Simulation summary

Task: estimate the r2SCAN+rVV10 result for tetragonal beryllium selenide [P4/nmm].
Answer: mean Bader basin volume (Be) 2.2 Å³ and mean Bader basin volume (Se) 35.1 Å³

Q: What does DFT-r2SCAN give for monoclinic La7Sn3 [C2/m]?
A: The permittivity at 633 nm (ε1) is -2.6 and the permittivity at 633 nm (ε2) is 21.